Computed values

DD-PBE0 on HSE06 geometries gives Al on Hf's site in HfO2 (Pca21) (charge +1, spin 1, about C1 symmetry, nucleus: O with 3 Hf at 2.02 to 2.20 Å, 2.65 Å from the atom with the most spin) (remark: a lower, rearranged state exists; the electron may be partly the host's own) an isotropic ¹⁷O hyperfine coupling a of -4.20 MHz, an axial ¹⁷O hyperfine coupling b (A∥ = a + 2b) of -5.23 MHz, a quadrupole coupling eQVzz/h of ¹⁷O of 1.89 MHz and a net spin on the atom (in its Voronoi cell) of 0.060 electrons. r²SCAN on HSE06 geometries gives interstitial Cu in α-quartz SiO2 (P3221) (charge +2, spin 1/2, about C1 symmetry, nucleus: O with 2 Si at 1.68 to 1.69 Å and 1 Cu at 1.89 Å, 1.89 Å from the atom with the most spin, mean of 2 alike) (remark: in a test radical the isotropic part was over 25% off the all-electron value) an isotropic ¹⁷O hyperfine coupling a of -30.5 MHz and an axial ¹⁷O hyperfine coupling b (A∥ = a + 2b) of -13.1 MHz. HSE06 predicts that Cu on Zr's site in monoclinic ZrO2 (P21/c) (charge +1, spin 1, about C1 symmetry, nucleus: O with 1 Cu at 1.84 Å and 2 Zr at 2.36 to 2.44 Å, with the most spin) (remark: a lower, rearranged state exists) has an isotropic ¹⁷O hyperfine coupling a of -31.3 MHz, an axial ¹⁷O hyperfine coupling b (A∥ = a + 2b) of -64.1 MHz, a quadrupole coupling eQVzz/h of ¹⁷O of -12.8 MHz, a field-gradient asymmetry η of 0.68, a net spin on the atom (in its Voronoi cell) of 0.913 electrons and a net s spin on the atom (in its PAW sphere) of 0.014 electrons. r²SCAN on HSE06 geometries predicts that the vacancy–vacancy complex (V(N)–V(Si)) in sinoite (disilicon dinitride oxide) (charge 0, spin 1/2, about C1 symmetry, nucleus: O with 2 Si at 1.63 Å, 2.62 Å from the atom with the most spin) (remark: in a test radical the isotropic part was over 25% off the all-electron value) has an isotropic ¹⁷O hyperfine coupling a of -8.56 MHz and an axial ¹⁷O hyperfine coupling b (A∥ = a + 2b) of -8.88 MHz. DD-PBE0 on HSE06 geometries gives a vacancy of O in rutile TiO2 (P42/mnm) (charge 0, spin 1, about C1 symmetry, nucleus: O with 3 Ti at 1.87 to 2.03 Å, 2.03 Å from the atom with the most spin, the lower in isotropic coupling's size of 2 such) an isotropic ¹⁷O hyperfine coupling a of 2.54 MHz, an axial ¹⁷O hyperfine coupling b (A∥ = a + 2b) of -1.17 MHz and a net spin on the atom (in its Voronoi cell) of 0.012 electrons. r²SCAN on HSE06 geometries gives Hf-site Ge (Ge(Hf)) in HfSiO4 (hafnium(IV) silicate) (#141) (charge -1, spin 1/2, about C2v symmetry, nucleus: O with 1 Si at 1.62 Å, 1 Ge at 2.10 Å and 1 Hf at 2.12 Å, 2.1 Å from the atom with the most spin, mean of 2 alike) (remark: this charge is never the stable one; in a test radical the isotropic part was over 25% off the all-electron value) an isotropic ¹⁷O hyperfine coupling a of -14.1 MHz and an axial ¹⁷O hyperfine coupling b (A∥ = a + 2b) of -6.27 MHz. DD-PBE0 on HSE06 geometries predicts that the vacancy–vacancy complex (V(In)–V(O)) in bixbyite diindium trioxide (charge 0, spin 1/2, on the In site with 6 O at a mean 2.19 Å, about C1 symmetry, nucleus: O with 3 In at 2.11 to 2.13 Å, 2.99 Å from the atom with the most spin) (remark: this charge is never the stable one) has an isotropic ¹⁷O hyperfine coupling a of -4.97 MHz, an axial ¹⁷O hyperfine coupling b (A∥ = a + 2b) of -4.90 MHz, a quadrupole coupling eQVzz/h of ¹⁷O of 3.41 MHz and a net spin on the atom (in its Voronoi cell) of 0.025 electrons. HSE06 predicts that an Al vacancy (V(Al)) in theta-aluminum(III) oxide (charge 0, spin 3/2, on the Al site with 4 O at a mean 1.77 Å, about C2 symmetry, nucleus: O with 4 Al at 1.81 to 2.03 Å, 2.63 Å from the atom with the most spin, mean of 4 alike) (remark: the ground state is unsure) has an isotropic ¹⁷O hyperfine coupling a of -2.16 MHz, an axial ¹⁷O hyperfine coupling b (A∥ = a + 2b) of -1.81 MHz, a quadrupole coupling eQVzz/h of ¹⁷O of -0.99 MHz, a field-gradient asymmetry η of 0.64, a net spin on the atom (in its Voronoi cell) of 0.028 electrons and a net s spin on the atom (in its PAW sphere) of 0.001 electrons. r²SCAN on HSE06 geometries gives the O–vacancy complex (O(C)–V(Si)) in 3C-carborundum (3C polytype, charge -1, spin 1/2, about Cs symmetry, nucleus: O with 3 Si at 1.83 Å, part of the defect, 3.5 Å from the atom with the most spin) (remark: in a test radical the isotropic part was over 25% off the all-electron value) an isotropic ¹⁷O hyperfine coupling a of 2.89 MHz and an axial ¹⁷O hyperfine coupling b (A∥ = a + 2b) of -0.28 MHz. DD-PBE0 on HSE06 geometries gives the Cu–N complex (Cu(Zn)–N(O)) in wurtzite zinc monoxide (charge 0, spin 1, about C1 symmetry, nucleus: O with 3 Zn at 1.96 to 1.97 Å and 1 Cu at 2.02 Å, 2.02 Å from the atom with the most spin, mean of 2 alike) an isotropic ¹⁷O hyperfine coupling a of -8.45 MHz, an axial ¹⁷O hyperfine coupling b (A∥ = a + 2b) of -4.75 MHz, a quadrupole coupling eQVzz/h of ¹⁷O of -0.54 MHz and a net spin on the atom (in its Voronoi cell) of 0.054 electrons. HSE06 gives an O vacancy (V(O)) in ordered Hf0.5Zr0.5O2 (#7) (polar orthorhombic phase, Hf and Zr in alternate (001) planes, charge +1, spin 1/2, on the O site with 1 Hf and 2 Zr at a mean 2.11 Å, about C1 symmetry, nucleus: O with 2 Zr at 2.06 to 2.13 Å and 1 Hf at 2.15 Å, 2.13 Å from the atom with the most spin) an isotropic ¹⁷O hyperfine coupling a of -8.85 MHz, an axial ¹⁷O hyperfine coupling b (A∥ = a + 2b) of -3.19 MHz, a quadrupole coupling eQVzz/h of ¹⁷O of 0.92 MHz, a field-gradient asymmetry η of 0.81, a net spin on the atom (in its Voronoi cell) of 0.046 electrons and a net s spin on the atom (in its PAW sphere) of 0.001 electrons. HSE06 predicts that O on N's site in wurtzite AlN (P63mc) (charge 0, spin 1/2, about Cs symmetry, nucleus: O with 4 Al at 1.85 to 2.03 Å, part of the defect, 2.03 Å from the atom with the most spin) (remark: this charge is never the stable one) has an isotropic ¹⁷O hyperfine coupling a of -254 MHz, an axial ¹⁷O hyperfine coupling b (A∥ = a + 2b) of -9.48 MHz, a quadrupole coupling eQVzz/h of ¹⁷O of -0.87 MHz, a field-gradient asymmetry η of 0.35, a net spin on the atom (in its Voronoi cell) of 0.108 electrons and a net s spin on the atom (in its PAW sphere) of 0.026 electrons. PBEsol on HSE06 geometries gives the O self-interstitial (O(i)) in cubic yttrium sesquioxide (charge +1, spin 1/2, about C1 symmetry, nucleus: O with 4 Y at 2.25 to 2.32 Å, 2.75 Å from the atom with the most spin) an isotropic ¹⁷O hyperfine coupling a of -1.49 MHz, an axial ¹⁷O hyperfine coupling b (A∥ = a + 2b) of -6.60 MHz, a quadrupole coupling eQVzz/h of ¹⁷O of -0.98 MHz and a net spin on the atom (in its Voronoi cell) of 0.042 electrons. PBEsol on HSE06 geometries predicts that Ga-site Ir (Ir(Ga)) in InGaZnO4 (indium gallium zinc oxide) (#10) (Ga and Zn ordered in rows, charge +3, spin 1/2, about Cs symmetry, nucleus: O with 1 Ir at 1.79 Å, 1 Ga at 2.10 Å and 1 Zn at 2.22 Å, 1.79 Å from the atom with the most spin, mean of 2 alike) has an isotropic ¹⁷O hyperfine coupling a of -6.63 MHz, an axial ¹⁷O hyperfine coupling b (A∥ = a + 2b) of -24.0 MHz, a quadrupole coupling eQVzz/h of ¹⁷O of 7.27 MHz and a net spin on the atom (in its Voronoi cell) of 0.144 electrons. r²SCAN on HSE06 geometries gives the vacancy–O complex (V(Si)–O(i)) in β-trisilicon tetranitride (charge +3, spin 1/2, about C1 symmetry, nucleus: O with 2 N at 1.37 to 1.41 Å, part of the defect, 1.37 Å from the atom with the most spin) (remark: in a test radical the isotropic part was over 25% off the all-electron value) an isotropic ¹⁷O hyperfine coupling a of -7.04 MHz and an axial ¹⁷O hyperfine coupling b (A∥ = a + 2b) of -13.2 MHz. r²SCAN on HSE06 geometries predicts that Ge-site B (B(Ge)) in quartz-type germanium(IV) oxide (charge 0, spin 1/2, about C1 symmetry, nucleus: O with 1 Ge at 1.78 Å, with the most spin) (remark: in a test radical the isotropic part was over 25% off the all-electron value) has an isotropic ¹⁷O hyperfine coupling a of -93.7 MHz and an axial ¹⁷O hyperfine coupling b (A∥ = a + 2b) of -136 MHz. DD-PBE0 on HSE06 geometries gives the vacancy–vacancy complex (V(O)–V(Ti)) in tetragonal strontium titanium trioxide (charge -1, spin 1/2, on the O site with 4 Sr and 2 Ti at a mean 2.49 Å, about C1 symmetry, nucleus: O with 2 Ti at 1.89 to 2.05 Å and 2 Sr at 2.73 Å, 5.04 Å from the atom with the most spin) (remark: this charge is never the stable one; some of the distortion may be the host's own) an isotropic ¹⁷O hyperfine coupling a of -3.37 MHz, an axial ¹⁷O hyperfine coupling b (A∥ = a + 2b) of -3.64 MHz, a quadrupole coupling eQVzz/h of ¹⁷O of -1.04 MHz and a net spin on the atom (in its Voronoi cell) of 0.021 electrons. DD-PBE0 on HSE06 geometries predicts that a vacancy of O in β-Ga2O3 (C2/m) (charge +1, spin 1/2, on the O site with 3 Ga at a mean 1.91 Å, about Cs symmetry, nucleus: O with 3 Ga at 1.85 to 1.90 Å, 3.47 Å from the atom with the most spin, mean of 2 alike) (remark: this charge is never the stable one) has an isotropic ¹⁷O hyperfine coupling a of -17.1 MHz, an axial ¹⁷O hyperfine coupling b (A∥ = a + 2b) of -2.17 MHz, a quadrupole coupling eQVzz/h of ¹⁷O of 7.01 MHz and a net spin on the atom (in its Voronoi cell) of 0.019 electrons.